Calculated properties

H_i in a-In-Nb-O (In:Nb = 5:1), mean over sites
functional: r2SCAN
remark: a learned potential made the glass; not checked against measurements; in r2SCAN it would probably ionise first at some sites
lowest barrier for a single H hop between metal atoms, charge state -1: 0.91 eV

a shorted capacitor of polar (Pca21) Hf0.5Zr0.5O2 (001) between Mo(110) electrodes, 8 cation planes thick, ordered alloy, bcc Mo strained to fit the film, abrupt single-domain model, polarization counted from cubic fluorite, with Mg in place of all the outermost cations and 1 O removed for each outermost cation at its top interface, polarized toward the top interface, at the interface that the polarization points toward
functional: r2SCAN+rVV10
remark: not checked against measurements; the film became distorted at an interface; the film reconstructed here
height of the first electrode layer above the film's outermost cations: 2.79 Å
out-of-plane buckling of the electrode's atomic layer adjacent to the film: 0.17 Å
Bader charge per unit area of the electrode half nearer the interface: -2.90 e/nm²